DFT results

Calculations on the etch step F(g) → F (on the site's own Ge), with none of the surface's bonds parted (the first reaction of F• near the Ge-Ge back bond of (*Ge)2GeF2; once the site has reacted with 1 F2) on Ge(111), with one F on each top Ge atom (1.25 nm² cell) with r²SCAN+rVV10 (remark: an adsorbed atom starts beneath the surface; its electronic state is in doubt) yield a new germanium–fluorine bond length in the product of 1.78 Å.